Zr8C3N4 in #12, neutral interstitial N, 30-atom cell, from the pure elements
functional: DFT (PBEsol)
defect formation energy: -3.63 eV

Ta4WMo5 in #123, neutral Mo monovacancy (site 1 of 3), 40-atom cell, from the pure elements
functional: PET-OMAD-S (machine-learned potential)
defect formation energy: 2.84 eV

Hf3Rh4In in #166, neutral Hf monovacancy (14-fold site), 32-atom cell, from the pure elements
functional: DFT (r2SCAN)
defect formation energy: 2.48 eV

FeAg2ZnO4 in #10, neutral Fe antisite on the Ag site (site 2 of 2), 32-atom cell, from the pure elements
functional: r2SCAN+rVV10
remark: doubtful: it includes the strain energy of another functional's geometry
defect formation energy: -0.84 eV

VB (vanadium monoboride) in #62, neutral interstitial N atom, 32-atom cell, V-rich
functional: DFT (r2SCAN)
defect formation energy: 2.15 eV

Ti3Nb3Ir2 in #155, neutral Nb monovacancy, 32-atom cell, from the pure elements
functional: hybrid DFT (HSE06)
remark: doubtful: it includes the strain energy of another functional's geometry
defect formation energy: 3.32 eV

Y2IrNi3 in #166, neutral Ni antisite on the Y site, 24-atom cell, from the pure elements
functional: DFT (r2SCAN)
defect formation energy: 1.49 eV

LaScNi4 in #216, neutral Ni monovacancy, 24-atom cell, from the pure elements
functional: hybrid DFT (HSE06)
remark: doubtful: it includes the strain energy of another functional's geometry
defect formation energy: 1.53 eV

MoRu4Al3 in P4/mmm, neutral Al-on-Ru antisite, 32-atom cell, from the pure elements
functional: optB88-vdW
remark: doubtful: it includes the strain energy of another functional's geometry
defect formation energy: 0.92 eV

Zr6FeGa2 in #189, neutral Ga monovacancy, 27-atom cell, from the pure elements
functional: r2SCAN+rVV10
remark: doubtful: it includes the strain energy of another functional's geometry
defect formation energy: 3.35 eV

Ca3Mg4La in #123, neutral Ca monovacancy (site 1 of 2), 32-atom cell, from the pure elements
functional: DFT (PBEsol)
defect formation energy: 1.36 eV

Zr4SnS8 in R-3m, neutral S interstitial, 26-atom cell, from the pure elements
functional: DFT (LDA)
remark: doubtful: it includes the strain energy of another functional's geometry
defect formation energy: 0.24 eV